Relaxed structures from a DFT study of the gas-phase protolysis YCl3 + HCOOH → Y(HCOO)Cl2 + HCl

They can include metastable forms and fragments. Learned potentials proposed many of the starting structures.

A free molecule (1 C, 2 Cl, 1 H, 2 O and 1 Y atoms, singlet), relaxed in ωB97X-D3(BJ):
7
pbc="F F F"
Y 0.707 0.271 0.819
Cl 3.031 -0.471 0.708
Cl -0.074 1.606 2.709
O -0.814 -1.134 -0.087
C -0.938 -0.36 -1.085
H -1.64 -0.629 -1.897
O -0.273 0.718 -1.167

The reactants' complex (1 C, 3 Cl, 2 H, 2 O and 1 Y atoms, singlet), relaxed in ωB97X-D3(BJ):
9
pbc="F F F"
Y -1.343 -0.854 -0.481
Cl -1.428 0.169 1.819
Cl -1.107 -3.286 -0.536
Cl -2.752 0.23 -2.157
O 0.743 0.019 -0.705
C 1.548 0.697 -0.06
H 2.533 0.957 -0.484
O 1.356 1.165 1.128
H 0.449 0.903 1.475
